Computed values

At the rev-vdW-DF2 level, GeSb2Te4 (R3m) shows a calculated band gap of 0.22 eV. According to DFT-PBEsol, Cd₅STe₄ (Imm2) has a density of 5.715 g/cm³, a mean distance to the nearest neighbour of 2.698 Å, a lattice constant a of 4.503 Å, a lattice constant b of 22.54 Å, a lattice constant c of 6.324 Å and a mean distance from Cd to its 4 nearest neighbours of 2.757 Å.